Computed values

Crystal & Symmetry & System & Theory & Remark & Result \\
\hline
wurtzite GaN & - & F$_{\mathrm{N}}$–Sc$_{\mathrm{Ga}}$, charge +2, atom: Sc with 3 N at 2.02 to 2.05 Å and 1 F at 2.09 Å, part of the defect & HSE06 ΔSCF on r2SCAN geometries & such values missed their lab check, which had only other elements & Sc 2p core-level shift with respect to Sc_Ga in the 0 charge state 1.52 eV \\
m-ZrO$_{2}$ & - & Mg$_{\mathrm{Zr}}$–Sc$_{\mathrm{Zr}}$, charge -1, atom: Sc with 6 O at 2.08 to 2.26 Å, part of the defect & r2SCAN ΔSCF & such values missed their lab check, which had only other elements & Sc 2p core-level shift with respect to Sc_Zr in the -1 charge state 0.01 eV; Sc 2p BE shift due to initial-state effects, relative to the Sc-on-Zr defect at q = -1 0.03 eV; final-state screening term in ΔE$_{B}$(Sc 2p) relative to Sc_Zr(q = -1) -0.02 eV \\
wurtzite AlN & P6$_{3}$mc, #186 & Ge$_{\mathrm{Al}}$–Sc$_{\mathrm{Al}}$, charge -1, atom: Sc with 4 N at 1.99 to 2.14 Å, part of the defect & PBEsol ΔSCF on r2SCAN geometries & such values missed their lab check, which had only other elements & Sc 2p core-level shift with respect to Sc_Al in the 0 charge state -0.92 eV \\
monoclinic HfO2 & P21/c & Sc on Hf's site next to Ti on Hf's site, charge -1, atom: Sc with 7 O at 2.06 to 2.31 Å, part of the defect & PBEsol ΔSCF on r2SCAN geometries & such values missed their lab check, which had only other elements & Sc 2p core-level shift with respect to Sc_Hf in the -1 charge state 0.12 eV \\
MgO & Fm-3m, #225 & Na$_{\mathrm{Mg}}$–Sc$_{\mathrm{Mg}}$, charge 0, atom: Sc with 6 O at 2.08 to 2.13 Å, part of the defect & r2SCAN ΔSCF & such values missed their lab check, which had only other elements & Sc 2p core-level shift with respect to Sc_Mg in the +1 charge state -0.45 eV; Sc 2p BE shift due to initial-state effects, relative to the Sc-on-Mg defect at q = +1 -0.44 eV; final-state screening term in ΔE$_{B}$(Sc 2p) relative to Sc_Mg(q = +1) -0.01 eV \\